Calculated properties

r2SCAN+rVV10 with HSE06 band edges run on CaSn2F6 (P-1), F vacancy, site 2i at 0.14 0.92 0.4, in the growth that favours it most finished: defect formation energy of the +1 charge state for EF at the valence band edge = -1.38 eV, defect formation energy of the 0 charge state for EF at the valence band edge = 1.61 eV, defect formation energy of the -1 charge state for EF at the valence band edge = 4.95 eV
r2SCAN+rVV10 with HSE06 band edges run on GeS₂ (P4₂/nmc), antisite germanium on the sulfur sublattice (Ge(S)), under the most favorable growth conditions for the defect (remark: further charges may be stable) finished: defect formation energy of the 0 charge state for EF at the valence band edge = 0.60 eV, defect formation energy of the -1 charge state for EF at the valence band edge = 2.88 eV, defect formation energy of the -2 charge state for EF at the valence band edge = 5.12 eV